Relaxed structures from a DFT study of Mo on Si's site at the C core of the basal 30° Shockley partial in SiC (P63mc)

They can include metastable forms and reference structures, such as a clean host or a free molecule. Learned potentials proposed many of the starting structures, and made any amorphous part.

The defect in the dipole's cell (C448MoSi447, net moment 2 μB), relaxed in r2SCAN:
896
Lattice="19.1785 -20.1684 -0.681 18.2296 20.1684 0.7312 0 0 12.3107" pbc="T T T"
Si 20.819 -2.2 0.13
C 15.389 -0.336 0.077
Si 11.851 0.237 0.071
C 17.269 -17.957 0.193
Si 20.833 -17.332 0.197
C 20.886 -15.441 0.25
C 20.898 -5.354 0.241
Si 19.107 -4.73 0.228
C 19.054 -2.835 0.155
C 24.433 -2.799 0.183
Si 15.491 -2.225 0.193
Si 26.209 -2.136 0.195
C 15.552 -15.436 0.286
Si 19.112 -14.809 0.261
C 19.14 -12.914 0.291
C 24.5 -12.924 0.313
Si 15.585 -12.291 0.326
Si 20.924 -12.289 0.292
C 15.593 -10.407 0.326
C 20.932 -10.398 0.302
Si 17.37 -9.775 0.303
Si 22.713 -9.761 0.323
C 17.364 -7.883 0.285
C 22.706 -7.86 0.316
Si 15.585 -7.267 0.3
Si 20.919 -7.244 0.283
C 15.567 -5.384 0.274
Si 13.786 -4.771 0.321
Si 24.474 -4.695 0.276
C 13.749 -2.886 0.292
C 13.806 -12.906 0.366
C 10.257 -10.394 0.431
C 26.287 -10.401 0.382
Si 12.037 -9.779 0.379
Si 28.07 -9.765 0.448
C 12.033 -7.899 0.361
Si 10.252 -7.294 0.426
Si 26.285 -7.209 0.391
C 10.247 -5.425 0.437
C 26.281 -5.297 0.357
Si 10.246 -2.346 0.386
C 28.066 -7.853 0.475
Si 8.476 -4.794 0.508
Si 29.896 -4.697 0.542
C 31.674 -5.349 0.596
C 8.479 -2.918 0.554
C 29.941 -2.8 0.603
Si 8.65 0.238 0.635
C 3.219 -2.845 0.672
Si 4.997 -2.221 0.66
Si 31.754 -2.191 0.69
C 5.067 -0.327 0.76
C 31.881 -0.297 0.837
Si 3.321 0.313 0.783
Si 35.421 0.321 0.839
Si 30.143 0.344 0.91
C 3.423 2.204 0.876
Si 7.047 2.789 0.94
C 8.842 2.113 0.991
C 30.202 2.242 1.025
Si 33.739 2.845 0.962
C 7.088 4.687 0.995
Si 5.301 5.34 0.964
Si 7.11 7.863 1.039
Si 28.48 2.971 1.142
Si 10.696 5.299 1.116
Si 32.017 5.373 1.07
C 10.689 7.214 1.12
C 12.495 4.681 1.246
C 28.49 4.826 1.163
Si 26.71 5.419 1.24
C 26.708 7.296 1.233
Si 12.472 7.857 1.2
Si 28.487 7.902 1.174
C 12.464 9.757 1.212
Si 24.926 10.397 1.231
C 24.928 12.278 1.229
Si 12.473 12.925 1.246
C 24.998 2.252 1.313
Si 12.521 2.78 1.336
C 23.182 4.752 1.32
Si 16.077 5.348 1.318
Si 21.404 5.372 1.339
C 16.052 7.246 1.277
C 21.383 7.264 1.307
Si 17.828 7.876 1.3
Si 23.153 7.895 1.284
C 17.818 9.765 1.29
C 23.149 9.775 1.267
Si 14.248 10.392 1.259
Si 19.597 10.399 1.292
C 14.253 12.292 1.281
C 19.604 12.292 1.302
Si 17.828 12.915 1.309
Si 23.159 12.907 1.274
C 17.853 14.805 1.341
C 23.174 14.79 1.307
Si 16.082 15.439 1.34
Si 21.41 15.431 1.342
Si 25.074 0.353 1.434
C 14.337 2.185 1.411
C 19.706 2.215 1.422
Si 17.917 2.835 1.418
Si 23.223 2.864 1.368
C 17.865 4.725 1.351
C 16.133 17.334 1.401
Si 17.923 17.964 1.42
C 23.344 -0.297 1.522
Si 19.807 0.319 1.528
C 18.003 19.859 1.498
C 18.06 -0.323 1.566
Si 14.451 0.291 1.593
C 19.93 -17.959 1.722
Si 18.166 -17.329 1.74
C 16.398 -2.851 1.73
C 21.732 -2.823 1.692
Si 18.152 -2.212 1.682
Si 23.502 -2.181 1.686
C 12.667 -0.361 1.706
C 18.215 -15.44 1.794
Si 16.446 -14.807 1.825
Si 21.791 -14.814 1.798
C 21.818 -12.915 1.828
Si 18.251 -12.291 1.835
Si 23.605 -12.292 1.85
C 18.26 -10.403 1.84
Si 20.039 -9.768 1.838
C 14.697 -7.887 1.849
C 20.032 -7.873 1.824
Si 18.249 -7.255 1.816
C 18.228 -5.367 1.78
C 23.583 -5.334 1.818
Si 16.444 -4.743 1.793
Si 21.783 -4.718 1.773
C 27.208 -2.72 1.814
Si 12.832 -2.245 1.818
C 16.471 -12.915 1.856
Si 12.924 -12.278 1.916
C 12.928 -10.402 1.909
C 23.609 -10.395 1.868
Si 14.703 -9.776 1.869
Si 25.393 -9.757 1.912
C 25.388 -7.846 1.918
Si 12.915 -7.276 1.888
Si 23.598 -7.229 1.86
C 12.897 -5.393 1.875
Si 27.192 -4.652 1.902
Si 9.364 -9.779 1.979
C 9.361 -7.904 1.97
Si 7.589 -7.281 2.03
Si 28.965 -7.221 2.032
C 28.976 -5.316 2.05
Si 11.117 -4.773 1.96
C 11.074 -2.855 1.98
C 7.596 -5.406 2.057
Si 5.837 -4.752 2.114
Si 7.659 -2.263 2.134
Si 29.052 -2.159 2.143
Si 32.582 -4.721 2.159
C 5.872 -2.858 2.174
C 32.633 -2.824 2.228
Si 2.347 -2.208 2.222
C 7.807 -0.37 2.223
Si 34.432 -2.201 2.268
C 2.418 -0.313 2.3
Si 0.666 0.319 2.32
Si 6.016 0.288 2.291
Si 27.636 0.55 2.347
C 34.521 -0.306 2.367
Si 32.763 0.329 2.403
C 6.121 2.176 2.447
Si 4.341 2.822 2.432
C 29.275 -0.293 2.455
C 32.845 2.219 2.496
C 4.392 4.715 2.488
Si 9.778 2.728 2.615
Si 31.092 2.86 2.566
C 9.79 4.648 2.62
C 31.125 4.749 2.615
Si 7.999 5.312 2.557
C 8.007 7.225 2.583
Si 9.791 7.853 2.648
C 27.62 2.368 2.705
Si 29.37 5.417 2.695
C 29.376 7.293 2.705
C 9.786 9.759 2.676
Si 11.568 10.396 2.742
Si 25.852 2.917 2.823
C 25.827 4.79 2.797
Si 13.395 5.33 2.786
Si 24.054 5.396 2.843
C 13.375 7.233 2.752
C 18.721 7.255 2.845
C 24.042 7.281 2.82
Si 15.154 7.867 2.804
Si 20.493 7.884 2.844
Si 25.817 7.901 2.778
C 15.144 9.76 2.803
C 20.486 9.77 2.829
C 25.814 9.775 2.762
Si 16.926 10.395 2.827
Si 22.262 10.401 2.811
C 11.569 12.303 2.77
C 16.932 12.292 2.843
C 22.268 12.29 2.815
Si 15.153 12.917 2.83
Si 20.496 12.914 2.842
C 11.604 2.133 2.88
C 22.357 2.23 2.926
Si 15.24 2.823 2.937
Si 20.577 2.847 2.946
C 15.191 4.713 2.857
C 20.527 4.735 2.889
Si 18.746 5.36 2.883
C 15.179 14.809 2.863
C 20.517 14.801 2.874
Si 18.75 15.436 2.89
C 18.795 17.33 2.949
C 26.055 -0.247 2.988
Si 22.448 0.335 3.042
C 17.039 2.205 2.966
C 15.411 -0.338 3.121
C 20.702 -0.312 3.086
Si 17.154 0.308 3.08
C 19.054 -2.836 3.235
Si 20.817 -2.199 3.21
C 17.27 -17.957 3.27
Si 20.834 -17.332 3.273
C 20.886 -15.442 3.327
Si 19.112 -14.809 3.338
C 15.566 -5.381 3.347
C 20.898 -5.354 3.32
Si 19.107 -4.73 3.307
C 13.75 -2.875 3.338
C 24.449 -2.786 3.259
Si 15.497 -2.227 3.256
Si 26.237 -2.117 3.279
Si 11.792 0.251 3.286
C 15.553 -15.435 3.363
C 13.807 -12.906 3.443
C 19.141 -12.914 3.369
C 24.498 -12.921 3.391
Si 15.585 -12.29 3.402
Si 20.925 -12.289 3.369
C 15.593 -10.407 3.402
C 20.932 -10.398 3.38
Si 17.37 -9.774 3.38
Si 22.713 -9.762 3.4
C 12.033 -7.899 3.438
C 17.364 -7.882 3.361
C 22.706 -7.862 3.394
Si 15.585 -7.266 3.377
Si 20.919 -7.245 3.361
C 26.283 -5.297 3.433
Si 13.787 -4.766 3.389
Si 24.48 -4.689 3.354
C 10.256 -10.393 3.509
C 26.287 -10.4 3.46
Si 12.037 -9.779 3.455
Si 28.07 -9.764 3.525
Si 10.253 -7.293 3.494
Si 26.285 -7.209 3.467
C 10.248 -5.423 3.506
C 28.067 -7.852 3.552
Si 8.477 -4.794 3.595
Si 29.894 -4.698 3.625
Si 10.231 -2.323 3.615
C 31.673 -5.349 3.674
C 8.475 -2.92 3.66
C 3.22 -2.844 3.744
C 29.937 -2.802 3.693
Si 4.998 -2.222 3.73
Si 31.749 -2.187 3.775
C 5.078 -0.326 3.805
Si 3.326 0.313 3.842
C 31.861 -0.293 3.934
Si 8.59 0.262 3.854
Si 35.423 0.321 3.918
Si 30.103 0.352 4.005
C 3.425 2.203 3.95
Si 7.033 2.805 4.023
Si 33.739 2.845 4.039
Si 5.298 5.345 4.042
C 8.81 2.14 4.083
C 30.205 2.24 4.11
C 7.08 4.698 4.074
Si 32.018 5.373 4.148
Si 7.11 7.864 4.116
C 10.218 -0.507 4.158
Si 28.474 2.927 4.229
C 28.486 4.802 4.245
Si 10.699 5.302 4.189
C 10.69 7.217 4.195
C 12.503 4.693 4.316
Si 26.712 5.413 4.318
C 26.709 7.293 4.31
Si 12.473 7.859 4.275
Si 28.487 7.904 4.253
C 12.464 9.758 4.289
C 23.149 9.775 4.345
Si 14.249 10.392 4.336
Si 24.926 10.398 4.308
C 24.929 12.279 4.307
Si 12.472 12.925 4.324
C 24.998 2.261 4.388
Si 12.54 2.8 4.403
Si 23.224 2.865 4.444
C 17.865 4.725 4.429
C 23.181 4.753 4.397
Si 16.077 5.35 4.395
Si 21.404 5.372 4.416
C 16.052 7.247 4.354
C 21.383 7.264 4.385
Si 17.828 7.876 4.377
Si 23.153 7.896 4.361
C 17.818 9.766 4.368
Si 19.597 10.399 4.37
C 14.253 12.293 4.358
C 19.604 12.292 4.38
Si 17.828 12.916 4.387
Si 23.159 12.908 4.351
C 17.854 14.805 4.42
C 23.174 14.791 4.381
Si 16.082 15.439 4.417
Si 21.41 15.431 4.417
Si 25.113 0.37 4.496
C 14.36 2.192 4.48
C 19.706 2.215 4.5
Si 17.918 2.835 4.496
C 16.134 17.334 4.479
Si 17.923 17.964 4.498
C 18.051 -0.321 4.644
C 23.364 -0.289 4.584
Si 14.545 0.296 4.647
Si 19.803 0.319 4.607
C 18.003 19.859 4.578
C 12.856 -0.37 4.724
C 19.933 -17.96 4.8
Si 18.167 -17.33 4.818
C 16.391 -2.847 4.807
C 21.735 -2.82 4.767
Si 18.149 -2.21 4.76
Si 23.507 -2.173 4.759
C 18.215 -15.44 4.872
Si 16.446 -14.807 4.903
Si 21.787 -14.81 4.876
C 16.471 -12.914 4.934
C 21.816 -12.913 4.906
Si 18.251 -12.291 4.913
Si 23.604 -12.291 4.928
C 18.26 -10.403 4.918
C 23.609 -10.394 4.946
Si 14.708 -9.78 4.946
Si 20.039 -9.768 4.916
C 14.707 -7.897 4.926
C 20.031 -7.873 4.902
Si 18.248 -7.255 4.894
Si 23.598 -7.229 4.936
C 12.929 -5.425 4.948
C 18.225 -5.366 4.857
C 23.584 -5.334 4.892
Si 16.44 -4.741 4.871
Si 21.785 -4.716 4.85
C 27.198 -2.73 4.896
Si 12.88 -2.266 4.883
Si 12.924 -12.277 4.993
C 12.929 -10.4 4.987
Si 25.393 -9.756 4.989
C 9.365 -7.894 5.049
C 25.388 -7.844 4.995
Si 12.93 -7.292 4.964
Si 11.156 -4.84 5.029
Si 27.189 -4.656 4.98
C 11.172 -3.008 5.039
Si 9.365 -9.773 5.058
Si 7.588 -7.28 5.108
Si 28.965 -7.223 5.11
C 7.591 -5.407 5.136
C 28.974 -5.319 5.128
Si 5.83 -4.756 5.191
Si 32.584 -4.722 5.236
Si 7.604 -2.251 5.213
Si 29.023 -2.147 5.222
C 5.845 -2.869 5.253
C 32.638 -2.827 5.304
Si 2.355 -2.208 5.3
Si 34.434 -2.201 5.344
C 7.617 -0.356 5.313
C 2.438 -0.313 5.377
C 34.528 -0.306 5.442
Si 0.675 0.318 5.398
Si 5.929 0.304 5.378
C 29.162 -0.262 5.516
Si 32.774 0.331 5.472
C 6.097 2.191 5.525
Si 4.33 2.833 5.51
C 32.849 2.22 5.574
Si 31.096 2.863 5.641
C 4.386 4.723 5.565
Si 8 5.316 5.633
Si 9.798 2.747 5.676
C 9.795 4.66 5.695
C 31.127 4.75 5.692
C 8.007 7.227 5.66
Si 9.791 7.856 5.725
C 27.591 2.372 5.778
Si 29.371 5.419 5.764
C 13.376 7.241 5.828
C 29.377 7.295 5.779
C 9.786 9.761 5.753
C 25.816 9.777 5.839
Si 11.569 10.396 5.819
C 11.569 12.303 5.848
C 10.249 -0.509 5.904
C 11.642 2.161 5.93
Si 25.837 2.928 5.898
C 15.19 4.718 5.936
C 25.821 4.797 5.877
Si 13.398 5.343 5.86
Si 24.05 5.399 5.921
C 18.721 7.255 5.923
C 24.041 7.283 5.898
Si 15.155 7.87 5.881
Si 20.493 7.884 5.921
Si 25.817 7.902 5.855
C 15.145 9.762 5.881
C 20.486 9.77 5.907
Si 16.926 10.396 5.905
Si 22.262 10.402 5.889
C 16.933 12.292 5.92
C 22.268 12.291 5.893
Si 15.154 12.916 5.907
Si 20.496 12.915 5.92
C 15.18 14.808 5.94
C 25.948 -0.284 6.045
C 17.04 2.207 6.047
C 22.36 2.23 6.004
Si 15.241 2.827 6.014
Si 20.579 2.846 6.025
C 20.528 4.735 5.966
Si 18.746 5.36 5.961
C 20.519 14.802 5.952
Si 18.751 15.437 5.968
C 18.799 17.332 6.027
Si 22.458 0.335 6.111
Si 27.59 0.554 6.141
C 15.419 -0.331 6.219
C 20.709 -0.311 6.162
Si 11.883 0.267 6.163
Si 17.159 0.311 6.172
C 17.27 -17.957 6.348
C 19.054 -2.834 6.312
C 24.432 -2.799 6.338
Si 15.5 -2.222 6.343
Si 20.819 -2.199 6.286
Si 20.834 -17.332 6.352
C 15.552 -15.436 6.442
C 20.886 -15.442 6.405
Si 19.113 -14.809 6.416
C 19.141 -12.914 6.447
Si 20.925 -12.289 6.447
C 17.364 -7.882 6.44
Si 20.919 -7.244 6.438
C 15.567 -5.382 6.428
C 20.898 -5.353 6.396
Si 19.107 -4.73 6.384
Si 24.474 -4.695 6.432
C 13.755 -2.879 6.425
Si 26.209 -2.136 6.35
C 13.806 -12.906 6.521
C 24.499 -12.923 6.468
Si 15.585 -12.29 6.482
Si 26.286 -12.3 6.512
C 15.593 -10.406 6.482
C 20.932 -10.398 6.458
C 26.286 -10.398 6.537
Si 12.037 -9.777 6.534
Si 17.37 -9.774 6.458
Si 22.714 -9.761 6.478
C 12.033 -7.896 6.516
C 22.707 -7.86 6.471
Si 15.585 -7.265 6.455
Si 26.285 -7.209 6.546
C 26.281 -5.297 6.512
Si 13.788 -4.765 6.467
Si 10.255 -2.31 6.509
C 10.257 -10.393 6.586
Si 28.07 -9.763 6.603
C 28.067 -7.852 6.63
Si 10.254 -7.287 6.58
C 10.251 -5.412 6.589
Si 8.481 -4.784 6.661
Si 29.896 -4.697 6.698
C 8.492 -2.905 6.704
C 31.674 -5.349 6.751
C 3.222 -2.844 6.827
C 29.941 -2.8 6.758
Si 5.001 -2.221 6.815
Si 31.754 -2.191 6.845
Si 8.675 0.254 6.761
C 5.078 -0.326 6.916
Si 3.327 0.313 6.939
C 31.88 -0.297 6.993
Si 35.421 0.321 6.995
C 3.425 2.204 7.031
Si 30.143 0.344 7.066
C 8.839 2.128 7.135
Si 7.043 2.794 7.089
Si 33.739 2.845 7.117
C 7.085 4.692 7.149
Si 5.299 5.342 7.118
C 30.202 2.242 7.181
Si 32.017 5.373 7.226
Si 28.48 2.971 7.297
C 28.49 4.826 7.319
Si 10.694 5.313 7.267
C 10.688 7.224 7.273
Si 28.488 7.902 7.33
C 12.501 4.716 7.388
Si 26.71 5.419 7.396
C 16.051 7.248 7.433
C 26.708 7.296 7.388
Si 12.473 7.86 7.354
Si 23.153 7.896 7.439
C 12.465 9.759 7.367
C 17.818 9.766 7.446
C 23.149 9.775 7.423
Si 14.249 10.393 7.414
Si 19.597 10.399 7.448
Si 24.926 10.397 7.386
C 14.254 12.293 7.436
C 24.928 12.279 7.384
Si 12.473 12.925 7.402
Si 23.159 12.908 7.43
C 24.998 2.252 7.469
Si 12.536 2.832 7.457
Si 23.223 2.864 7.524
C 17.864 4.726 7.507
C 23.182 4.752 7.475
Si 16.076 5.351 7.474
Si 21.403 5.372 7.495
C 21.383 7.264 7.463
Si 17.828 7.876 7.456
C 19.604 12.292 7.457
Si 17.828 12.916 7.464
C 17.853 14.805 7.497
C 23.175 14.791 7.463
Si 16.082 15.439 7.495
Si 21.411 15.431 7.497
Si 25.074 0.353 7.59
C 14.343 2.197 7.557
C 19.706 2.215 7.578
Si 17.918 2.837 7.575
C 16.133 17.334 7.557
Si 17.923 17.964 7.576
C 12.743 -0.382 7.736
C 18.06 -0.322 7.726
C 23.343 -0.297 7.679
Si 14.484 0.299 7.726
Si 19.807 0.32 7.686
C 18.003 19.859 7.654
C 21.731 -2.822 7.848
Si 18.152 -2.211 7.839
Si 23.502 -2.181 7.842
C 19.931 -17.959 7.877
Si 18.166 -17.329 7.896
C 18.215 -15.44 7.95
C 18.227 -5.366 7.935
Si 16.443 -4.742 7.948
Si 21.783 -4.717 7.929
C 16.396 -2.848 7.887
Si 16.446 -14.806 7.98
Si 21.791 -14.814 7.953
C 16.471 -12.914 8.011
C 21.818 -12.915 7.984
Si 18.252 -12.291 7.991
Si 23.604 -12.291 8.005
C 18.261 -10.403 7.996
C 23.609 -10.394 8.023
Si 14.703 -9.774 8.024
Si 20.039 -9.768 7.993
C 14.695 -7.884 8.004
C 20.032 -7.872 7.979
Si 12.914 -7.269 8.042
Si 18.249 -7.254 7.972
Si 23.597 -7.229 8.015
C 12.896 -5.382 8.026
C 23.582 -5.333 7.973
C 27.207 -2.72 7.97
Si 12.847 -2.246 7.955
Si 12.924 -12.277 8.071
C 12.928 -10.4 8.064
Si 9.364 -9.777 8.134
Si 25.393 -9.756 8.067
C 9.362 -7.901 8.123
C 25.388 -7.845 8.074
Si 11.117 -4.757 8.112
Si 27.191 -4.653 8.058
C 11.073 -2.817 8.129
Si 7.589 -7.279 8.183
Si 28.966 -7.221 8.187
C 7.599 -5.403 8.208
C 28.976 -5.316 8.205
Si 5.84 -4.75 8.268
Si 32.582 -4.721 8.315
C 5.88 -2.855 8.328
Si 7.672 -2.259 8.287
Si 29.052 -2.159 8.299
C 32.633 -2.824 8.383
Si 2.349 -2.208 8.377
Si 34.432 -2.201 8.423
C 7.845 -0.366 8.373
Si 6.033 0.289 8.445
C 2.42 -0.313 8.454
C 34.521 -0.306 8.522
Si 0.667 0.319 8.475
Si 27.636 0.55 8.502
C 29.274 -0.293 8.61
Si 32.763 0.329 8.558
C 6.126 2.178 8.601
Si 4.343 2.821 8.587
C 4.393 4.715 8.643
C 32.845 2.219 8.652
Si 9.748 2.773 8.748
Si 31.092 2.86 8.722
Si 7.988 5.329 8.711
C 8.001 7.235 8.738
C 9.772 4.68 8.772
C 31.125 4.749 8.77
Si 9.789 7.857 8.804
C 9.786 9.761 8.832
C 27.62 2.368 8.86
Si 13.394 5.338 8.945
Si 29.37 5.417 8.85
C 13.374 7.238 8.91
C 29.377 7.294 8.86
Si 25.817 7.902 8.933
C 25.815 9.775 8.917
Si 11.569 10.396 8.898
C 11.57 12.303 8.926
C 11.586 2.3 8.986
Si 25.852 2.917 8.979
C 15.188 4.714 9.014
C 20.526 4.736 9.045
C 25.827 4.79 8.953
Si 18.744 5.36 9.04
Si 24.054 5.396 8.998
C 18.72 7.255 9.001
C 24.043 7.281 8.976
Si 15.154 7.869 8.961
Si 20.493 7.884 8.999
C 15.144 9.761 8.959
C 20.486 9.77 8.985
Si 16.926 10.395 8.983
Si 22.262 10.402 8.966
C 16.932 12.292 8.998
C 22.268 12.29 8.97
Si 15.153 12.917 8.985
Si 20.496 12.915 8.997
C 15.179 14.809 9.018
C 20.517 14.802 9.03
Si 18.75 15.436 9.046
C 26.055 -0.247 9.143
C 17.035 2.205 9.122
C 22.356 2.23 9.083
Si 15.236 2.823 9.092
Si 20.576 2.847 9.103
C 18.796 17.33 9.104
C 20.7 -0.312 9.244
Si 17.147 0.309 9.241
Si 22.446 0.335 9.199
C 15.399 -0.336 9.28
C 17.27 -17.957 9.425
Si 20.835 -17.333 9.428
C 19.051 -2.835 9.392
C 24.449 -2.786 9.415
Si 15.491 -2.226 9.413
Si 20.815 -2.199 9.366
Si 26.237 -2.117 9.434
Mo 11.69 0.314 9.362
C 15.553 -15.435 9.519
C 20.887 -15.442 9.483
Si 19.113 -14.81 9.493
C 19.141 -12.914 9.524
C 24.497 -12.92 9.547
Si 20.925 -12.289 9.524
C 20.932 -10.398 9.535
Si 17.37 -9.774 9.535
C 17.364 -7.882 9.516
C 22.706 -7.861 9.55
Si 15.584 -7.265 9.533
Si 20.919 -7.244 9.517
C 15.565 -5.381 9.503
C 20.897 -5.354 9.475
Si 13.786 -4.764 9.543
Si 19.106 -4.73 9.463
Si 24.48 -4.689 9.509
C 13.743 -2.875 9.493
C 13.807 -12.906 9.598
Si 15.585 -12.29 9.557
Si 26.286 -12.301 9.592
C 15.593 -10.406 9.556
C 26.286 -10.398 9.616
Si 12.037 -9.778 9.61
Si 22.713 -9.762 9.556
C 12.034 -7.896 9.592
Si 10.253 -7.291 9.647
Si 26.285 -7.209 9.623
C 26.283 -5.297 9.588
C 10.256 -10.392 9.664
Si 28.07 -9.764 9.681
C 28.067 -7.852 9.708
C 10.249 -5.42 9.657
Si 8.475 -4.797 9.75
C 31.673 -5.349 9.83
Si 29.894 -4.698 9.78
C 8.471 -2.925 9.816
C 29.937 -2.802 9.848
Si 10.227 -2.329 9.799
C 3.222 -2.844 9.898
Si 5.002 -2.221 9.884
Si 31.749 -2.187 9.93
C 5.084 -0.325 9.957
Si 3.329 0.313 9.995
Si 8.598 0.265 10.029
C 31.861 -0.293 10.089
Si 35.423 0.321 10.072
C 3.427 2.203 10.105
Si 30.103 0.352 10.161
C 8.816 2.148 10.234
Si 7.032 2.808 10.179
Si 33.74 2.845 10.194
C 7.078 4.701 10.229
Si 5.296 5.346 10.199
C 30.205 2.24 10.265
Si 10.694 5.306 10.347
Si 32.018 5.373 10.303
Si 28.474 2.927 10.384
C 28.486 4.802 10.4
C 10.688 7.219 10.352
Si 12.472 7.857 10.434
Si 28.487 7.904 10.407
C 12.464 9.757 10.446
C 10.169 -0.562 10.499
C 24.998 2.261 10.543
C 12.501 4.702 10.48
Si 26.712 5.414 10.474
C 16.051 7.245 10.511
C 21.383 7.264 10.54
C 26.709 7.293 10.465
Si 17.827 7.876 10.533
Si 23.153 7.896 10.516
C 17.818 9.765 10.524
C 23.149 9.775 10.5
Si 14.249 10.392 10.492
Si 19.596 10.399 10.525
Si 24.926 10.398 10.463
C 14.253 12.293 10.514
C 19.604 12.292 10.535
C 24.929 12.28 10.46
Si 12.472 12.925 10.48
Si 17.828 12.915 10.542
Si 23.159 12.908 10.505
C 23.175 14.792 10.535
C 14.348 2.185 10.635
Si 12.539 2.806 10.565
Si 23.224 2.865 10.599
C 17.862 4.724 10.585
C 23.181 4.753 10.552
Si 16.074 5.348 10.553
Si 21.404 5.373 10.571
C 17.854 14.805 10.575
Si 16.082 15.439 10.573
Si 21.411 15.432 10.572
C 16.134 17.334 10.634
C 23.364 -0.289 10.739
Si 25.113 0.37 10.651
C 19.702 2.214 10.657
Si 17.913 2.834 10.653
Si 17.923 17.964 10.653
C 18.003 19.859 10.732
C 18.041 -0.322 10.805
Si 14.504 0.283 10.804
Si 19.796 0.319 10.765
C 21.735 -2.82 10.922
Si 18.143 -2.211 10.917
Si 23.507 -2.174 10.914
C 19.933 -17.96 10.954
Si 18.167 -17.33 10.973
C 18.215 -15.44 11.027
Si 21.787 -14.81 11.032
Si 18.247 -7.254 11.05
C 18.224 -5.366 11.013
C 23.583 -5.334 11.047
Si 16.438 -4.741 11.027
Si 21.785 -4.716 11.005
C 16.384 -2.846 10.966
C 12.831 -0.427 10.969
Si 16.446 -14.807 11.058
C 16.47 -12.914 11.089
C 21.816 -12.913 11.062
Si 12.924 -12.277 11.148
Si 18.251 -12.291 11.068
Si 23.604 -12.292 11.084
C 12.929 -10.4 11.142
C 18.26 -10.403 11.073
C 23.609 -10.394 11.102
Si 14.708 -9.781 11.101
Si 20.038 -9.768 11.071
Si 25.393 -9.756 11.146
C 14.707 -7.899 11.082
C 20.03 -7.872 11.057
Si 12.932 -7.293 11.12
Si 23.598 -7.229 11.091
C 12.93 -5.427 11.106
Si 27.189 -4.656 11.136
C 27.199 -2.73 11.051
Si 12.872 -2.294 11.06
Si 9.366 -9.774 11.212
C 9.365 -7.894 11.202
C 25.388 -7.845 11.152
Si 11.153 -4.853 11.19
C 11.164 -3.03 11.213
Si 7.588 -7.282 11.263
Si 28.965 -7.223 11.266
C 7.589 -5.41 11.29
C 28.974 -5.32 11.284
Si 5.829 -4.757 11.347
Si 32.584 -4.722 11.392
C 5.843 -2.87 11.409
Si 7.602 -2.251 11.371
Si 29.023 -2.147 11.378
C 32.638 -2.827 11.459
Si 2.355 -2.208 11.454
Si 34.435 -2.201 11.499
C 7.605 -0.354 11.481
C 2.438 -0.313 11.53
Si 5.923 0.306 11.537
C 34.528 -0.306 11.597
Si 0.675 0.318 11.551
Si 32.774 0.331 11.627
C 29.162 -0.262 11.671
C 6.098 2.192 11.682
C 32.849 2.22 11.729
Si 4.331 2.834 11.667
C 4.386 4.723 11.722
Si 9.794 2.742 11.84
Si 31.096 2.863 11.796
C 31.127 4.75 11.847
Si 7.999 5.314 11.79
C 8.006 7.226 11.816
C 27.591 2.372 11.933
C 9.794 4.655 11.853
Si 29.371 5.419 11.919
C 29.377 7.295 11.934
Si 9.791 7.853 11.883
C 9.786 9.759 11.91
C 25.821 4.797 12.032
Si 13.392 5.332 12.028
C 13.374 7.234 11.99
Si 15.154 7.867 12.039
Si 25.817 7.903 12.01
C 15.144 9.76 12.036
C 25.816 9.777 11.994
Si 11.569 10.396 11.975
Si 22.262 10.402 12.044
C 11.569 12.303 12.003
C 22.269 12.291 12.048
C 11.629 2.14 12.087
Si 25.837 2.928 12.053
C 15.187 4.71 12.094
C 20.528 4.735 12.121
Si 18.745 5.36 12.116
Si 24.051 5.4 12.076
C 18.721 7.255 12.078
C 24.041 7.283 12.053
Si 20.494 7.884 12.077
C 20.486 9.77 12.062
Si 16.925 10.395 12.06
C 16.932 12.291 12.075
Si 15.153 12.916 12.063
Si 20.496 12.915 12.075
C 15.18 14.808 12.095
C 20.519 14.802 12.107
Si 18.751 15.437 12.123
C 10.216 -0.547 12.16
C 25.948 -0.284 12.199
C 17.031 2.204 12.204
C 22.36 2.229 12.159
Si 15.231 2.817 12.174
Si 20.578 2.846 12.18
C 18.799 17.331 12.182
C 20.708 -0.312 12.316
Si 17.14 0.308 12.333
Si 22.458 0.335 12.265
Si 27.59 0.554 12.296
